compound	case	theory	remark	work function [eV]
NiO	sheet, on the lattice of CuO	GGA-PBE	-	5.01
NbSSe	nanosheet, uniaxially strained in-plane by +1.5%, normal to a shortest lattice vector	r²SCAN	doubtful	5.77
NbWMo2S5Se3	sheet, -1% biaxial strain in its plane	GGA-PBE	doubtful	5.55
HfZrBi2ICl	sheet	HSE03	doubtful: this k-mesh is coarse for a metal	4.32
GeSSe	nanosheet	DFT-LDA	-	5.84
HfPtSe$_3$Te	nanosheet, biaxial in-plane strain ε = -0.8%	GGA-PBE	doubtful	4.43
TiSSe	sheet	rSCAN	doubtful	5.57
MnSSe	nanosheet	GGA-PBEsol	doubtful	5.10
HfZrTiSe$_6$	nanosheet, biaxial in-plane strain ε = -2.4%	GGA-PBEsol	-	5.33
Ta$_3$Se$_4$S$_2$	nanosheet	GGA-PBE	-	4.77
Mo$_2$NbS$_5$Se	nanosheet	SCAN	doubtful	5.86
Ga2STe2	sheet	HSE03	doubtful: this k-mesh is coarse for a metal	5.64
HfMoS4	sheet	GGA-PBE	-	6.27
NbWTaS$_6$	nanosheet	DFT-LDA	doubtful	6.04
GeBiInTe$_4$	nanosheet, +2.4% uniaxial strain along the shortest lattice vector, other dimensions fixed	GGA-PBE	doubtful	5.24
HfVO4	sheet	GGA-PBEsol	-	5.94